Computed values

We ran DFT-HSE06 on neutral antisite S on the Te sublattice (site 1 of 2) in In2Li2STe3 [C2, monoclinic] (supercell size: 32 atoms) and found that its calculated widest gap near the Fermi level is 2.237 eV and its calculated gap between filled and empty levels is 2.237 eV.
We ran HISS on CoTeO3 (001) [Pnma, orthorhombic] (7.9 Å thick) (remark: not the ground state) and found that its largest spin moment on one atom is 2.713 μB.
We ran DFT-PBEsol on Ti2La2O7 [C2/m, monoclinic] (remark: without LO-TO splitting) and found that its highest zone-center phonon frequency is 835 cm-1.
We ran r2SCAN+rVV10 on Bi replacing Sb in SnCs2Sb2 [C2/c, monoclinic] (substitution level 1/12) (remark: doubtful: it includes the strain energy of another functional's geometry) and found that its substitution energy is 0.22 eV.
We ran PET-OMAD-S (machine-learned potential) on CuAu2Y3Mg3 [P-62m, hexagonal] and found that its lowest optical phonon at the zone centre (negative if imaginary) is 74.51 cm⁻¹.
We ran DFT-r2SCAN on AlAgMg2Se4 (100) [I-42m, tetragonal] (8.9 Å thick) and found that its surface energy is 0.78 J/m2.
When Cu3Zr (0001) [P63/mmc, hexagonal] (8.4 Å thick) is calculated with optB88-vdW, the density of states within about 0.2 eV of the Fermi level is 0.761 states/eV per atom.
We ran DFT-PBEsol on Al3Ag4 [C2/m, monoclinic] and found that its density of states within about 0.2 eV of the Fermi level is 0.294 states/eV per atom.
When Rh2Ge (100) [Pnma, orthorhombic] (5.4 Å thick) is calculated with r2SCAN+SOC, the calculated band gap is 0.00 eV.
We ran SevenNet-l3i5 (machine-learned potential) on Co2Zr2Sc3 (001) [C2/m, monoclinic] (14.9 Å thick) and found that its surface energy is 0.93 J/m2.
When neutral antisite Cu on the As sublattice in CuNaRbAs [P21/m, monoclinic] (vs. pure elements, 32 atoms/cell) is calculated with AM05, the formation energy is 3.70 eV.
We ran DFT-HSE06 on Hg5CdMg4Te10 [C2, monoclinic] and found that its formation energy is -0.61 eV/atom.